{"formula": "4H-silicon carbide", "case": "pair made of vanadium substituting for silicon and magnesium substituting for silicon, 4H polytype, charge -2, spin 1/2, on the quasi-cubic site of Si and the quasi-cubic site of Si, about C1 symmetry, nucleus: Mg with 4 C at 2.08 to 2.11 Å, part of the defect, 3.04 Å from the atom with the most spin", "xc": "PBEsol on HSE06 geometries", "quadrupole coupling eQVzz/h of ²⁵Mg [MHz]": 4.71, "net spin on the atom (in its Voronoi cell) [electrons]": -0.002}
{"formula": "monoclinic HfO2", "sg": "P21/c", "case": "Mg on Hf's site next to Ta on Hf's site, charge 0, spin 1/2, about C1 symmetry, nucleus: Mg with 6 O at 2.01 to 2.25 Å, part of the defect, 2.16 Å from the atom with the most spin", "xc": "r²SCAN on HSE06 geometries", "remark": "this charge is never the stable one", "quadrupole coupling eQVzz/h of ²⁵Mg [MHz]": 4.27, "net spin on the atom (in its Voronoi cell) [electrons]": -0.004}
{"formula": "w-aluminum nitride", "case": "pair made of hydrogen at an interstitial site and magnesium substituting for aluminum (Hᵢ–Mg_Al), charge +1, spin 1/2, about Cs symmetry, nucleus: Mg with 4 N at 1.98 to 2.23 Å, part of the defect, 2.23 Å from the atom with the most spin", "xc": "PBEsol on HSE06 geometries", "remark": "the sign means little, as η is near 1", "quadrupole coupling eQVzz/h of ²⁵Mg [MHz]": -14.0}
{"formula": "alpha-aluminium oxide", "case": "pair made of magnesium substituting for aluminum and fluorine substituting for oxygen (MgAl–FO), charge +1, spin 1/2, about C1 symmetry, nucleus: Mg with 1 F at 1.93 Å and 5 O at 1.93 to 2.22 Å, part of the defect, 2.22 Å from the atom with the most spin", "xc": "r²SCAN on HSE06 geometries", "remark": "HSE06, which gave the structure, may spread the hole too far", "quadrupole coupling eQVzz/h of ²⁵Mg [MHz]": 15.8, "net spin on the atom (in its Voronoi cell) [electrons]": 0.004}